r2SCAN-D4/SMD//B3LYP-D4 gives the Si–O bond-breaking reaction of the OH⁻ anion with the tin silicate cluster Si(OH)3-OSn(OH)3 in water (3 additional explicit H₂O, etchant at 1 mol L⁻¹, alternative pathway (associative) rather than the lowest found) (remark: this method missed its lab check; the metal has fewer neighbors than in many solids, so may react far more easily than its film; the metal may hold too few waters; forms with a further bridge, which can be much lower, were left out) a Gibbs energy barrier at 25 °C (largest rise from the reactants or any minimum reached first) of 93.4 kJ/mol. r2SCAN meta-GGA gives a Zn atom (bonded to 4 O; 2.81 Å from the defect) at interstitial H (charge -1; as a hydroxyl; nearest metals Ga at 2.5 Å, In at 2.8 Å, Zn at 2.8 Å, Zn at 3.2 Å and Ga at 3.3 Å) in amorphous InGaZnO_x (In/Ga/Zn molar ratio 3/1/2) (remark: not checked against measurements; a learned potential made the glass; it may ionize in a larger cell; metals trap two of the electrons, and in HSE06 such forms are almost never as stable as charge +1; without the cell's charged background, about 0.2 eV higher per unit of positive charge; with the core hole its sign may differ) an initial-state Zn 1s binding-energy shift (relative to its element's mean in the defect-free film) of 0.87 eV and an initial-state Zn 1s binding-energy shift (relative to the same atom without the defect) of 0.61 eV. r2SCAN+rVV10 predicts that an MFM capacitor at 0 V (ferroelectric: tetragonal P4mm BaTiO3 (001), both electrodes: Ag (001)) (17 cation planes thick, ending in TiO2, fcc Ag strained to fit the film, abrupt single-domain model, planes counted from the interface that the polarization points away from) (remark: not checked against measurements) has a mean cation Bader charge in cation plane 1 of 2.21 e, a mean cation Bader charge in cation plane 2 of 1.56 e, a mean cation Bader charge in cation plane 3 of 2.29 e, a mean cation Bader charge in cation plane 4 of 1.56 e, a mean cation Bader charge in cation plane 5 of 2.29 e and a mean cation Bader charge in cation plane 6 of 1.56 e. PBE0-D3(BJ)//ωB97X-D3(BJ) predicts that the gas-phase dissociative electron attachment e⁻ + SiMe3(NMe2) → SiMe2(NMe2) + CH3⁻ (remark: not checked against measurements) has a thermochemical threshold energy at 0 K of 3.77 eV.